{"formula": "Fe", "sg": "Im-3m, cubic", "case": "B diffusing interstitially, ferromagnetic, under 1 bar each of B2H6 and H2, as if the solution stayed dilute and no compound formed", "xc": "PBEsol + harmonic transition-state theory on rescaled RPBE geometries and vibrations", "remark": "the same calculation in RPBE missed its lab check on diffusivities", "log10 of the permeability in atoms/(m s) (100 °C)": 7.1}
{"formula": "MoBr4···(CH3)3CNH2 reactant complex on the gas-phase protonolysis pathway to Mo((CH3)3CNH)Br3 + HBr", "case": "triplet", "xc": "PW6B95-D3(BJ)//ωB97X-D3(BJ)", "remark": "not checked against measurements", "enthalpy at 298 K relative to the separated reactants [kJ/mol]": -95.8}
{"formula": "ZrSiO4 (amorphous)", "case": "reaction Zr-O + NH3 → Zr-NH2 + H-O of one molecule with one Zr-O bond, at one 2.19 Å bond picked as typical, with the attacked Zr bonded to 7 O, and the leaving O to 1 Si and 2 Zr at angles of 102° and 105° to the bond", "xc": "r2SCAN+rVV10", "remark": "not checked against measurements; a learned potential made the glass; other bonds change too; the search is unsure in glasses with a metal; includes a lasting rearrangement of the glass", "energy of the molecule beside the bond before it reacts (relative to the free gas and the empty glass) [eV]": 0.23}
{"formula": "the aqueous cleavage of the Ge-H bond of Ge(GeH3)3-H (a cluster model of germanium) by F⁻ with NH4⁺", "case": "3 further explicit waters, etchant at 1 mol/L, its parts already together, direct path with no adduct", "xc": "ωB97M-V/C-PCM//B3LYP-D4", "remark": "this method missed its lab check; ωB97M-V's barriers for Ge and SiGe are far above those from measured etch rates", "Gibbs energy barrier at 25 °C (largest rise from the reactants or any minimum reached first) [kJ/mol]": 158.8, "log10 of the Eyring rate per bond in s⁻¹ (25 °C, 1 mol/L of preassociated etchant)": -15.0}
{"formula": "bare β-Ga2O3 (010) surface", "case": "O atom (in O2; bonded to O, and to Ga of the surface; accepting an H bond from O; one of 2 alike) of reacted H2O2 (split into O2 (on Ga) and 2 × H (on O)), coverage 0.73 per nm²", "xc": "r2SCAN ΔSCF on r2SCAN+rVV10 geometries", "remark": "its lab check passed, but had no case like this; the surface is metastable, as it has a lower form; other products may be lower; less sure, as electrons probably drifted into a level that the hole pulls down", "core-level O 1s binding energy (from the vacuum level of the adsorbate-free surface, calibrated to one measured line) [eV]": 537.58, "core-level O 1s binding-energy shift (relative to the substrate's own line) [eV]": 1.24, "final-state (screening) part of the O 1s shift (relative to the substrate's own line) [eV]": 0.32}
{"formula": "amorphous indium gallium oxide with an atomic In:Ga ratio of 1:5", "case": "O atom (bonded to 3 Ga; 3.73 Å from the defect) at an O vacancy (charge +2; the missing O was bonded to 4 Ga; nearest metals Ga at 2.2 Å, Ga at 2.3 Å, Ga at 3.1 Å, Ga at 3.1 Å and Ga at 3.1 Å)", "xc": "r2SCAN", "remark": "such values missed their lab check; a learned potential made the glass; includes a lasting rearrangement of the glass", "quadrupole coupling C_Q of ¹⁷O [MHz]": 4.78, "field-gradient asymmetry η": 0.41}
{"formula": "wurtzite AlN", "case": "defect pair of Ga at the Al position and a N monovacancy (Ga_Al–V_N), net spin 1 μB at charge 0 and 0 μB at charge -1, in a metastable form at charge 0", "xc": "r2SCAN", "remark": "a lower electronic state was found; such values missed their lab check", "relaxation energy (charge 0, from the geometry of charge -1) [eV]": 0.78, "Huang Rhys factor (charge 0, from the geometry of charge -1)": 15, "effective phonon energy (charge 0, along the 0/-1 configuration coordinate) [meV]": 45, "relaxation energy (charge -1, from the geometry of charge 0) [eV]": 0.76, "Huang Rhys factor (charge -1, from the geometry of charge 0)": 14, "effective phonon energy (charge -1, along the 0/-1 configuration coordinate) [meV]": 46}
{"formula": "zinc-blende Si0.5Ge0.5", "sg": "F-43m, cubic", "case": "defect pair of Ga at the Si position and H at an interstitial site (Ga_Si–H_i), an ordered alloy, net spin 1 μB at charge -1 and 0 μB at charge -2, in a metastable form at charge -1", "xc": "r2SCAN", "remark": "one charge is never the lowest (negative U); the pair isn't bound at some charges; depends on the cell's size", "mass-weighted displacement ΔQ between the charge states (-1/-2) [amu^½ Å]": 1.33, "largest displacement of an atom between the charge states (-1/-2) [Å]": 0.11}
{"formula": "Si–O bond-breaking reaction of the SiO2 model cluster Si(OH)F2-OSi(OH)3 with HF and H3PO4 in water", "case": "3 further explicit waters, etchant at 1 mol/L, its parts already together, associative path", "xc": "r2SCAN-D4/SMD//B3LYP-D4", "remark": "this method missed its lab check; in ωB97M-V/SMD it lies below a neighboring minimum, so is no barrier from that side", "Gibbs energy of the second transition state relative to the separated reactants (H transfer, 25 °C) [kJ/mol]": 21.7}
{"formula": "Ta3N5 (amorphous)", "case": "one N2 molecule, at one cell's lowest site, centred 2.24 Å from the nearest atom of the undisturbed glass, closest contact N to Ta 2.20 Å", "xc": "r2SCAN on r2SCAN+rVV10 geometries", "remark": "not checked against measurements; a learned potential made the glass; bonds of the glass change; for the intact gas, which may also react with the glass", "solution energy (from the free gas, negative if bound) [eV]": 1.80}
{"formula": "low-density a-InGaZnO4 (ρ = 4.75 g/cm³)", "case": "O atom (of a hydroxyl; neighbours Ga at 1.96 Å (which has 4 O), In at 2.20 Å (6 O), In at 2.49 Å (6 O); H at 0.982 Å; 0.98 Å from the defect) at interstitial H (charge +1; as a hydroxyl; nearest metals Zn at 2.4 Å, Ga at 2.5 Å, Ga at 2.6 Å, In at 2.8 Å and In at 3.0 Å), 1 eV broadening, energy scale calibrated to ZnO's measured peak", "xc": "r2SCAN with a full core hole", "remark": "not checked against measurements; a learned potential made the glass; includes a lasting rearrangement of the glass", "peak cross-section of the O K-edge absorption (the only peak) [Mb]": 1.66}
{"formula": "c-BN", "case": "Fe at the B position (Fe_B), charge 0, spin 5/2, about Td symmetry, nucleus: B with 4 N at 1.55 to 1.57 Å, 4.44 Å from the atom with the most spin, mean of 12 alike", "xc": "DD-PBE0 on HSE06 geometries", "isotropic ¹¹B hyperfine coupling a [MHz]": -0.06, "axial ¹¹B hyperfine coupling b (A∥ = a + 2b) [MHz]": 0.29, "quadrupole coupling eQVzz/h of ¹¹B [MHz]": -0.10, "net spin on the atom (in its Voronoi cell) [electrons]": 0.000}
{"formula": "A-La2O3", "case": "Co at the La position (Co_La), charge +3, spin 5/2, about Cs symmetry, nucleus: Co with 4 O at 1.79 to 1.83 Å, part of the defect and with the most spin", "xc": "PBEsol on HSE06 geometries", "remark": "transition-metal guests' couplings missed their lab check; a lower, rearranged state exists; not a gapped ground state in this method; the orbital term is left out, and may be large", "isotropic ⁵⁹Co hyperfine coupling a [MHz]": -91.1, "axial ⁵⁹Co hyperfine coupling b (A∥ = a + 2b) [MHz]": -1.97}
{"formula": "α-cristobalite SiO2(101) with 4.9 single silanols per nm²", "case": "reaction B-O-H* + Ti(OMe)4 → B-O-Ti(OMe)3* + MeOH (next cycle's ligand exchange; following O-H* + BCl3 → O-BCl2* + HCl and then O-BCl2* + H2O → O-BCl(OH)* + HCl and then O-BCl(OH)* + H2O → O-B(OH)2* + HCl; the grafted B is bonded to one O of the surface), 1.63 nm² cell", "xc": "r2SCAN+rVV10", "remark": "charges from the smooth valence density", "Bader charge of the reacting H atom at the transition state [e]": 0.65, "Bader charge of the reacting Ti atom at the transition state [e]": 2.28}
{"formula": "a-InGaZnO (In:Ga:Zn = 2:1:3)", "case": "O atom (bonded to 1 In and 3 Zn; 3.17 Å from the defect) at an O vacancy holding one H (charge +1; as H on metal; the missing O was bonded to 3 In and 1 Zn; nearest metals In at 2.0 Å, In at 2.1 Å, Zn at 2.5 Å, In at 2.6 Å and Zn at 3.2 Å)", "xc": "r2SCAN", "remark": "such values missed their lab check; a learned potential made the glass", "quadrupole coupling C_Q of ¹⁷O [MHz]": -2.65, "field-gradient asymmetry η": 0.23}
{"formula": "GaAs", "sg": "F-43m", "case": "ordered alloy with P on 1 of 8 As sites, neutral Ga8As7P cell of symmetry F-43m, in shear on (111) along [11-2], other stresses relaxed", "xc": "PBEsol", "remark": "not checked against measurements; earlier instabilities weren't tested", "ideal shear strength (first peak of the true stress) [GPa]": 5.15, "engineering shear strain at the peak stress [%]": 28, "change in the ideal shear strength from the pure host's [%]": 2.1}
{"formula": "amorphous Ga-Zn oxide (Ga:Zn = 5:1)", "case": "Zn atom (bonded to 5 O; to 4 O without the defect; 3.83 Å from the defect) at an O vacancy holding one H (charge -1; as H on metal; the missing O was bonded to 3 Ga; nearest metals Ga at 1.8 Å, Ga at 1.8 Å, Ga at 2.5 Å, Ga at 3.4 Å and Ga at 3.7 Å)", "xc": "HSE06 on r2SCAN geometries", "remark": "such values missed their lab check; a learned potential made the glass; metals trap two of the electrons", "quadrupole coupling C_Q of ⁶⁷Zn [MHz]": 18.3}
{"formula": "uncharged 180° domain wall in an SnS-type monolayer of Ge2SSe (Ge and S above, Ge and Se below)", "case": "started on a row with a lower metal, two walls per 6 cells", "xc": "LDA", "remark": "not checked against measurements; the wall may be at a saddle, and functionals differ widely", "wall energy (negative if stripes are preferred) [meV/Å]": 40.23, "peak polar displacement between the walls as a share of the uniform layer's": 0.81}
{"formula": "Se vacancy near the interface of h-BN on single-layer WSe2", "case": "1.6 Å into the monolayer WSe2 from interface 1", "xc": "TASK", "remark": "one site in one model; one charge is only metastable; includes a wider rearrangement of the stack; the same calculation in HSE06 missed its lab check", "transition level above valence band of monolayer WSe2 (-1/-2) [eV]": 1.96}
{"formula": "uncoated θ-TaN(0001) whose outermost layer is Ta", "case": "ordered monolayer of the thiol C10H5F17S (R-SH → RS* + ½ H2, R = 1H,1H,2H,2H-perfluorodecyl), 3.84 molecules per nm², 2 per cell", "xc": "optB88-vdW on rev-vdW-DF2 geometries", "remark": "not checked against measurements; the uncoated surface has a lower, rebuilt form", "reaction energy per molecule (from the uncoated surface and the gas, negative if favourable) [eV]": -4.05}
{"formula": "thermal atomic layer deposition of Pt on Pt(111) using Pt(CH3)3Cp followed by H2O2", "case": "doses: 10 Pa for 2 s then 100 Pa for 10 s, with 5 s purges", "xc": "a mean-field microkinetic model on r2SCAN+rVV10//rev-vdW-DF2 (worse than guessing on published processes)", "remark": "this model missed its lab check; the precursor already loosens a ligand as it lands; the model has no sink for the precursor's carbon, so any that stays limits growth; saturation is unsure, as dense layers rebuild the surface; no growth of Pt, with solid C favoured; that may be false, as this functional puts deposition too far uphill", "net Pt growth per cycle (100 °C) [atoms/nm²]": 0.00}
{"formula": "bare C54-TiSi2(001)", "case": "surface Si atom (bonded to 2 Si and 3 Ti, and to O of the adsorbate; 0.1 Å below the adsorbate-free surface's top heavy atom) beside reacted W(CO)6 (split into C6O5W (on Si and Ti) and O (on Si and Ti)), coverage 0.64 per nm²", "xc": "r2SCAN ΔSCF on r2SCAN+rVV10 geometries", "remark": "its lab check passed, but had no case like this; the thin slab distorts; the surface is metastable, as it has a lower form; other products may be lower", "core-level Si 2p3/2 binding energy (from the Fermi level, calibrated to one measured line) [eV]": 99.80, "core-level Si 2p3/2 binding-energy shift (relative to the substrate's own line) [eV]": 0.83, "initial-state part of the Si 2p3/2 shift (relative to the substrate's own line) [eV]": 0.84, "final-state (screening) part of the Si 2p3/2 shift (relative to the substrate's own line) [eV]": -0.01}
{"formula": "a-InGaZnO (In:Ga:Zn = 1:4:1)", "case": "In atom (bonded to 6 O; 2.38 Å from the defect) at an O vacancy (charge +2; the missing O was bonded to 3 In and 1 Ga; nearest metals In at 2.4 Å, In at 2.5 Å, In at 2.5 Å, Ga at 2.5 Å and Ga at 3.2 Å)", "xc": "HSE06 on r2SCAN geometries", "remark": "such values missed their lab check, which had only other elements; a learned potential made the glass; includes a lasting rearrangement of the glass", "quadrupole coupling C_Q of ¹¹⁵In [MHz]": -219}
{"formula": "Al3Ni2", "sg": "P-3m1, trigonal", "case": "Sn at the Al position (Sn_Al), the lowest of the inequivalent sites", "xc": "RPBE on r2SCAN geometries", "remark": "not checked against measurements", "solution energy (against bulk Sn and bulk Al) [eV]": 0.72}